DFT results

compound & space group & functional & density of states N(E) averaged over approximately E_F ± 0.2 eV [states/eV per atom] & average v_F [10⁵ m/s] \\
\hline
HfMoN2 & P-6m2 & RPBE+SOC & 0.441 & 4.691 \\